LaPd2Zn (Pnma, orthorhombic) | DFT-r2SCAN | unscreened plasma energy of the conduction electrons: 3.39 eV | lowest principal unscreened plasma frequency: 3.07 eV | lowest plasmon frequency: 10.69 eV | α_s (opaque sample): 44 % | daylight transmission at 10 nm thickness: 29 % | spectral width of the indefinite-permittivity range: 0.00 eV
MgTi2Rh3 (P4/mmm, tetragonal) | DFT-r2SCAN | unscreened plasma energy of the conduction electrons: 3.48 eV | lowest principal unscreened plasma frequency: 1.94 eV | lowest plasmon frequency: 10.75 eV | α_s (opaque sample): 46 % | daylight transmission at 10 nm thickness: 26 % | spectral width of the indefinite-permittivity range: 0.00 eV
Sr2Cu3ZnSn4 (P-4m2) | DFT-r2SCAN | unscreened plasma energy of the conduction electrons: 5.22 eV | lowest principal unscreened plasma frequency: 3.89 eV | lowest plasmon frequency: 12.10 eV | quasi-static Q_LSPR (−ε_1/ε_2) at 633 nm: 0.17 | α_s (opaque sample): 40 % | daylight transmission at 10 nm thickness: 37 %
RuCuZnAl (Pmmm, orthorhombic) | DFT-r2SCAN | unscreened plasma energy of the conduction electrons: 5.48 eV | lowest principal unscreened plasma frequency: 4.81 eV | lowest plasmon frequency: 18.89 eV | quasi-static Q_LSPR (−ε_1/ε_2) at 633 nm: 0.13 | α_s (opaque sample): 44 % | daylight transmission at 10 nm thickness: 40 %
Sc2RuBi (P4/mmm, tetragonal) | DFT-r2SCAN | unscreened plasma energy of the conduction electrons: 4.90 eV | lowest principal unscreened plasma frequency: 3.18 eV | lowest plasmon frequency: 12.48 eV | quasi-static Q_LSPR (−ε_1/ε_2) at 633 nm: 0.04 | α_s (opaque sample): 41 % | daylight transmission at 10 nm thickness: 23 %
TiTaN (P4/mmm) | DFT-r2SCAN | unscreened plasma energy of the conduction electrons: 4.18 eV | lowest principal unscreened plasma frequency: 3.74 eV | lowest plasmon frequency: 13.94 eV | α_s (opaque sample): 44 % | daylight transmission at 10 nm thickness: 22 % | spectral width of the indefinite-permittivity range: 0.00 eV
La2Pd5Zn12 (R-3m) | DFT-r2SCAN | unscreened plasma energy of the conduction electrons: 3.46 eV | lowest principal unscreened plasma frequency: 3.18 eV | lowest plasmon frequency: 11.97 eV | quasi-static Q_LSPR (−ε_1/ε_2) at 633 nm: 0.73 | α_s (opaque sample): 31 % | daylight transmission at 10 nm thickness: 31 %
HfTa2AlC2 (P63/mmc, hexagonal) | DFT-r2SCAN | unscreened plasma energy of the conduction electrons: 3.86 eV | lowest principal unscreened plasma frequency: 2.32 eV | lowest plasmon frequency: 21.91 eV | α_s (opaque sample): 49 % | daylight transmission at 10 nm thickness: 25 % | spectral width of the indefinite-permittivity range: 0.02 eV
YCuGe (P63/mmc) | DFT-r2SCAN | unscreened plasma energy of the conduction electrons: 2.65 eV | lowest principal unscreened plasma frequency: 1.80 eV | lowest plasmon frequency: 14.72 eV | quasi-static Q_LSPR (−ε_1/ε_2) at 633 nm: 0.40 | α_s (opaque sample): 47 % | daylight transmission at 10 nm thickness: 37 %
Ti3Rh2Au3 (P-62m) | DFT-r2SCAN | unscreened plasma energy of the conduction electrons: 2.74 eV | lowest principal unscreened plasma frequency: 2.63 eV | lowest plasmon frequency: 11.03 eV | α_s (opaque sample): 42 % | daylight transmission at 10 nm thickness: 21 % | spectral width of the indefinite-permittivity range: 0.00 eV
CaAg6O8 (Fm-3m, cubic) | DFT-r2SCAN | unscreened plasma energy of the conduction electrons: 2.41 eV | lowest plasmon frequency: 1.26 eV | extent of the optically clear region above the plasmon energy: 0.00 eV | α_s (opaque sample): 67 % | daylight transmission at 10 nm thickness: 63 % | ⟨ε_2^inter⟩ (800–2500 nm): 4.6
Cu14AlSi (Amm2, orthorhombic) | DFT-r2SCAN | unscreened plasma energy of the conduction electrons: 6.24 eV | lowest principal unscreened plasma frequency: 5.85 eV | lowest plasmon frequency: 12.37 eV | quasi-static Q_LSPR (−ε_1/ε_2) at 633 nm: 1.3 | α_s (opaque sample): 24 % | daylight transmission at 10 nm thickness: 30 %